{"formula": "Sc₂O₃ (110) (Ia3̄) on AlInP₂ (112) (P4̄m2) [zincblende (110)]", "xc": "r2SCAN+rVV10 with HSE06 band edges", "VBM of Sc₂O₃ relative to AlInP₂ [eV]": -2.07, "CBM of Sc₂O₃ relative to AlInP₂ [eV]": 1.43}
{"formula": "ZrGeTe₄ (010) (Cmc2₁) on AlInP₂ (100) (P4̄m2) [zincblende (110)]", "xc": "r2SCAN+rVV10 with HSE06 band edges", "VBM of ZrGeTe₄ relative to AlInP₂ [eV]": 0.428, "CBM of ZrGeTe₄ relative to AlInP₂ [eV]": -1.12}